DFT results

Task: estimate the r²SCAN+rVV10 result for RbBi2Cl7 (space group No. 65).
Answer: volume 31.6 Å³ per atom

Q: What does r2SCAN give for Ti3Rh4Zn (space group No. 166)?
A: The plasma frequency is 3.46 eV, the rms Fermi velocity is 2.38 ×10⁵ m/s, the resistivity times mean free path is 10.7 ×10⁻¹⁶ Ω m², the lowest plasma frequency is 3.27 eV, the highest plasma frequency is 3.55 eV and the resistivity times mean free path along best axis is 10.4 ×10⁻¹⁶ Ω m².

Q: What does r2SCAN give for La2Co3Si (space group No. 166)?
A: The electrons per atom (filled shells, Si 3p) is 2.9 and the band centre from the Fermi level (filled shells, Si 3p) is -3.54 eV.

Q: What does r2SCAN give for Y3Mg3Ag2 (space group No. 189)?
A: The plasma frequency is 3.72 eV, the rms Fermi velocity is 3.96 ×10⁵ m/s, the resistivity times mean free path is 15.7 ×10⁻¹⁶ Ω m², the lowest plasma frequency is 3.42 eV, the highest plasma frequency is 4.26 eV and the resistivity times mean free path along best axis is 10.2 ×10⁻¹⁶ Ω m².